r²SCAN run on L12 TiZn3 [Pm-3m], interstitial H (remark: in a cell of 8 atoms) finished: interstitial hydrogen binding energy = -0.06 eV, partial atomic volume of a single added H atom = 1.5 Å3
r²SCAN run on CaAgIn4 [Cmcm], H_i defect finished: interstitial hydrogen binding energy = -0.66 eV, partial atomic volume of a single added H atom = 6.8 Å3, difference in total cell magnetic moment (with minus without one interstitial H atom) = 0.00 Bohr magnetons